Q: What does DFT-LDA give for Mg2AlSi2 (Immm)?
A: The DOS within ~0.2 eV of E_F is 0.316 states/eV per atom.

Q: What does r2SCAN meta-GGA give for TiV3Sn2Ge2 (P3m1) (remark: doubtful)?
A: The DOS within ~0.2 eV of E_F is 0.571 states/eV per atom, the spin polarization ratio near the Fermi energy is 7.48 % and the largest local magnetic moment (spin contribution) is 1.592 Bohr magnetons.

Task: estimate the GGA-PBEsol result for NiAuPd3Al (P-6m2).
Answer: DOS within ~0.2 eV of E_F 0.495 states/eV per atom

Q: What does GGA-PBEsol give for TiIrRhCd (F-43m)?
A: The DOS within ~0.2 eV of E_F is 0.239 states/eV per atom and the average Fermi velocity is 3.809 10⁵ m/s.

Q: What does r2SCAN meta-GGA give for BaCo2Ge2 (I4/mmm)?
A: The DOS within ~0.2 eV of E_F is 0.318 states/eV per atom.

Task: estimate the HISS result for AgCuIn2 (P-6m2).
Answer: DOS within ~0.2 eV of E_F 0.252 states/eV per atom

Q: What does AM05+SOC give for MoCl3 (Pm-3m) (remark: doubtful: a missing or small moment may come from starting with too little spin, or none)?
A: The DOS within ~0.2 eV of E_F is 1.217 states/eV per atom and the average Fermi velocity is 3.716 10⁵ m/s.

Q: What does HSE03 give for Eu3ScPt4 (P4/mmm)?
A: The DOS within ~0.2 eV of E_F is 0.388 states/eV per atom, the spin polarization ratio near the Fermi energy is 28.38 % and the largest local magnetic moment (spin contribution) is 6.951 Bohr magnetons.

Task: estimate the HSEsol result for PtPdLiGa (P4mm).
Answer: DOS within ~0.2 eV of E_F 0.222 states/eV per atom and average Fermi velocity 8.338 10⁵ m/s

Task: estimate the GGA-PBEsol result for HfPdNi2Si4 (Pm) (+2.4% uniaxial strain along [001]).
Answer: DOS within ~0.2 eV of E_F 0.435 states/eV per atom, strain energy 0.639 meV per atom and σ (uniaxial, tension positive) 0.069 GPa

Q: What does rVV10 give for V3Ni (Pm-3n)?
A: The DOS within ~0.2 eV of E_F is 1.553 states/eV per atom.

Task: estimate the GGA-PBEsol result for Hf2PdNiSi4 (Pm).
Answer: DOS within ~0.2 eV of E_F 0.514 states/eV per atom